Within DFT-HSE06, CsHgScF6 (P312) (on the lattice of CsHgGaF6) is found to have an electron effective mass of 0.85 m_e.